Formula & Symmetry & Method & Remark & Highest zone-center phonon [cm⁻¹] \\
\hline
PbGeSi$_3$ & C2/m & MACE-MPA-0 (machine-learned potential) & without LO-TO splitting & 389 \\
RuCu$_2$Al$_4$ & Cmmm & HSE06 & without LO-TO splitting & 377 \\